## Y2Ni2BiSb in R3m, #160
PBE results
remark: doubtful: the gap is so narrow that the bands may be inverted
CBM effective mass: 0.76 m₀